DFT results

Br/Si(100)-(2×1) with Br-Si-Si-Br dimers, etch step (*Si)2SiBr2 + F2(g) → (*Si)SiBr2F + *SiF (F2 breaking the Si-Si back bond; once the site has reacted with 1 Br2), 1.18 nm² cell | r2SCAN+rVV10 (remark: includes the strain of a crowded layer; its k-points omit Γ, so the gap may be too wide; one ligand starts as a bridge to another atom) | calculated gap of the thin slab with its surface states (before the step): 1.41 eV
amorphous SiO2 slab carrying 4.1 F atoms per nm² of surface, etch step (*O)2SiF2 + CF4(g) → (*O)SiF3 + *OCF3 (CF4 breaking the Si-O back bond; once the site has reacted with 1 HF), at the Si that starts bonded to F at 1.56, F at 1.57, O at 1.60 and O at 1.60 Å, whose 1.60 Å bond breaks, 1.45 nm² cell | r2SCAN+rVV10 (remark: one edge is a state of the slab's back; one patch of a glass that a learned potential made; one site of one small amorphous model; the surface is metastable, as it has a lower form) | calculated gap of the thin slab with its surface states (before the step): 6.51 eV | calculated gap of the thin slab with its surface states (at the transition state): 2.07 eV | calculated gap of the thin slab with its surface states (with the products adsorbed): 6.57 eV
bare AlAs (110) surface, reaction As4(g) → As4* (adsorption of a growth species), 1.36 nm² cell | HSE06-D3(BJ)//r2SCAN+rVV10 (remark: its k-points omit Γ, so the gap may be too wide) | calculated gap of the thin slab with its surface states (before adsorption): 2.20 eV | highest occupied level of the slab (before adsorption, relative to vacuum): -6.00 eV | lowest unoccupied level of the slab (before adsorption, relative to vacuum): -3.80 eV | calculated gap of the thin slab with its surface states (with the molecule adsorbed): 2.12 eV | highest occupied level of the slab (with the molecule adsorbed, relative to vacuum): -5.46 eV | lowest unoccupied level of the slab (with the molecule adsorbed, relative to vacuum): -3.34 eV
mixed-dimer GaP(001)-(2×4) surface, otherwise clean, reaction AsH3(g) + Cl* → AsH2* + HCl(g) (exchange with a surface group; the molecule's H atom bonds to the surface group's Cl atom, and the rest of the molecule stays on the surface) at a surface Ga atom, a neighbouring P bears H, 2.36 nm² cell | HSE06-D3(BJ)//r2SCAN+rVV10 (remark: its k-points omit Γ, so the gap may be too wide) | calculated gap of the thin slab with its surface states (before the step): 1.93 eV | highest occupied level of the slab (before the step, relative to vacuum): -5.40 eV | lowest unoccupied level of the slab (before the step, relative to vacuum): -3.47 eV | calculated gap of the thin slab with its surface states (after the step, with any gaseous product gone): 1.92 eV | highest occupied level of the slab (after the step, with any gaseous product gone, relative to vacuum): -5.20 eV | lowest unoccupied level of the slab (after the step, with any gaseous product gone, relative to vacuum): -3.28 eV
amorphous InGaZnO4 with a surface OH density of 6.9 nm⁻², reaction OH* + HCOOH → O2CH* + H2O (surface group's replacement), 1.16 nm² cell | r2SCAN+rVV10 (remark: one patch of a glass that a learned potential made) | calculated gap of the thin slab with its surface states (before the step): 1.87 eV | calculated gap of the thin slab with its surface states (after the step, with any gaseous product gone): 1.83 eV
bare Cu2O(111), reaction ZnEt2 → ZnEt* + Et* (dissociative adsorption), 1.24 nm² cell | HSE06-D3(BJ)//r2SCAN+rVV10 (remark: the reference surface relaxed to a lower form) | calculated gap of the thin slab with its surface states (before the step): 2.02 eV | highest occupied level of the slab (before the step, relative to vacuum): -5.67 eV | lowest unoccupied level of the slab (before the step, relative to vacuum): -3.65 eV | calculated gap of the thin slab with its surface states (at the transition state): 2.04 eV | calculated gap of the thin slab with its surface states (with the products adsorbed): 1.96 eV
Ge(110), with one H on each top Ge atom, etch step (*Ge)(*GeH)2Ge• + CF3I(g) → (*Ge)(*GeH)2GeI + CF3(g) (the dangling bond taking I from CF3I), 1.36 nm² cell | r2SCAN+rVV10 (remark: its k-points omit Γ, so the gap may be too wide) | calculated gap of the thin slab with its surface states (before the step): 0.82 eV | calculated gap of the thin slab with its surface states (after the step, with any gaseous product gone): 2.06 eV
bare monoclinic-phase ZrO2(-111), reaction SiH2Cl2 → SiH2Cl* + Cl* (dissociative adsorption), 1.33 nm² cell | HSE06-D3(BJ)//r2SCAN+rVV10 | calculated gap of the thin slab with its surface states (before the step): 5.25 eV | highest occupied level of the slab (before the step, relative to vacuum): -7.57 eV | lowest unoccupied level of the slab (before the step, relative to vacuum): -2.32 eV | calculated gap of the thin slab with its surface states (with the products adsorbed): 4.82 eV
bare GaN(10-10), etch step (*N)2(*NH)GaBr → the surface without it + GaBr(g) (GaBr leaving; once the site has reacted with 1 HBr), 0.99 nm² cell | HSE06-D3(BJ)//r2SCAN+rVV10 (remark: it's only for a move to another site; the saddle covers only part of the step; the saddle may be that of another motion) | calculated gap of the thin slab with its surface states (at the transition state): 2.52 eV
hydroxylated α-Al2O3(0001), with 15.3 bridging OH per nm², reaction O-TiCl3* + H2O → O-TiCl2(OH)* + HCl (co-reactant's ligand exchange; following O-H* + TiCl4 → O-TiCl3* + HCl; the grafted Ti is bonded to one O and two OH of the surface), 1.37 nm² cell | HSE06-D3(BJ)//r2SCAN+rVV10 | calculated gap of the thin slab with its surface states (before the step): 4.16 eV | highest occupied level of the slab (before the step, relative to vacuum): -7.84 eV | lowest unoccupied level of the slab (before the step, relative to vacuum): -3.68 eV | calculated gap of the thin slab with its surface states (after the step, with any gaseous product gone): 4.63 eV | highest occupied level of the slab (after the step, with any gaseous product gone, relative to vacuum): -7.46 eV | lowest unoccupied level of the slab (after the step, with any gaseous product gone, relative to vacuum): -2.82 eV
β-Si3N4(0001) with 6.0 NH2 and 6.0 NH per nm², reaction N-SiHCl2* + N → N-SiCl2* + NH (hydrogen abstraction by a radical; following N-H* + SiHCl3 → N-SiHCl2* + HCl; the grafted Si is bonded to one NH of the surface), 1.50 nm² cell | HSE06-D3(BJ)//r2SCAN+rVV10 | calculated gap of the thin slab with its surface states (before the step): 4.51 eV | highest occupied level of the slab (before the step, relative to vacuum): -5.45 eV | lowest unoccupied level of the slab (before the step, relative to vacuum): -0.94 eV | calculated gap of the thin slab with its surface states (at the transition state): 2.44 eV | calculated gap of the thin slab with its surface states (after the step, with any gaseous product gone): 2.57 eV | highest occupied level of the slab (after the step, with any gaseous product gone, relative to vacuum): -5.53 eV
bare (110) surface of InP, etch step *PH + HF(g) → F (on 1 In) + *PH-H (HF splitting its H-F bond; once the site has reacted with 1 HF), 1.47 nm² cell | HSE06-D3(BJ)//r2SCAN+rVV10 (remark: its k-points omit Γ, so the gap may be too wide; the saddle covers only a later part of the step) | calculated gap of the thin slab with its surface states (at the transition state): 2.29 eV